Calculated properties

Sc3Hf2AlRh6 [Immm], -1.2% (010) biaxial strain by r2SCAN+SOC => mean density of states in a window of roughly ±0.4 eV centred on E_F 0.569 states/eV per atom, strain-induced change in total energy 1.339 meV/atom, mean in-plane stress (negative in compression) -0.553 GPa